Q: What does DFT-PBEsol give for In1 Sr1 (R-3m) (starting prototype: CuPt)?
A: The bulk modulus B_0 is 25 GPa.